Simulation summary

| Crystal | Space group | System | observed | Theory | Remark | Formation energy [eV/atom] |
|---|---|---|---|---|---|---|
| Ni3PtAu4 intermetallic | R-3m | - | - | DFT-LDA | doubtful: it includes the strain energy of another functional's geometry | 0.21 |
| TaTiSi (tantalum titanium silicide) | P-62m | - | - | mBEEF | - | -0.56 |
| Sn2SiGeO8 | I-4m2 | - | - | GGA-PBEsol | - | -1.87 |
| orthorhombic Ba2In2O5 | - | - | - | GGA-PBEsol | - | -2.13 |
| Cd6STe5 | C2/m | - | - | HSE | doubtful: it includes the strain energy of another functional's geometry | -0.40 |
| KGaSnS4 | I-4 | - | - | r²SCAN | - | -0.90 |
| Ta4HfNb3C4 (tantalum hafnium niobium carbide) | P1 | - | - | r²SCAN | - | -0.69 |
| BaMnSnSb | Cmcm | - | - | GGA-PBEsol | - | -0.38 |
| ZrNbCN | P4/mmm | - | - | r²SCAN | - | -1.29 |
| Mg3InN | Pm-3m | - | - | GGA-PBEsol | - | -0.41 |
| CoNiAl2 | P4/mmm | - | - | SevenNet-0 (machine-learned potential) | - | -0.65 |
| MgCN2 | R-3m | - | formation enthalpy = -252.3 kJ/mol | r²SCAN | - | -0.78 |
| Hg2SnGeP4 | I-4 | - | - | MS-B86bl | - | 0.04 |
| MgCd2HgS4 (magnesium cadmium mercury sulfide) | Amm2 | - | - | DFT-LDA | - | -0.76 |
| AlPS2TeSe | P1 | (1+1) SL | - | DFT-LDA | doubtful: it includes the strain energy of another functional's geometry | -0.38 |
| Cd4Zn2Se5Te | P3m1 | - | - | GGA-PBEsol | - | -0.52 |